Computed values

Compound & Symmetry & System & Functional & Remark & Result \\
\hline
the aqueous conversion of [Zn(C6H5N3)2(H2O)4]²⁺ (octahedral, singlet, ligand bound by 2 ring N, protonated at ring N ×2) to [Zn(C6H5N3)2(H2O)2]²⁺ (tetrahedral, singlet, ligand bound by 2 ring N, protonated at ring N ×2) & - & balanced by liquid water; ligand, in any protonation state: benzotriazole & r²SCAN-D4/SMD//B3LYP-D4 with no outer waters & not checked against measurements & standard Gibbs energy change (ΔG°, 25 °C) 19.5 kJ mol⁻¹ \\
anatase TiO2 & I41/amd & Co on Ti's site, charge +1, spin 1, about Cs symmetry, nucleus: O with 1 Co at 1.85 Å and 2 Ti at 1.97 Å, 1.85 Å from the atom with the most spin & DD-PBE0 on HSE06 geometries & a lower, rearranged state exists & ¹⁷O A_iso -1.17 MHz; anisotropic ¹⁷O hyperfine coupling constant b (A∥ = a + 2b) -3.60 MHz; oxygen-17 quadrupole coupling constant (QCC) -5.84 MHz; ∫(ρ↑ − ρ↓) dV over the atom's Voronoi cell 0.026 electrons \\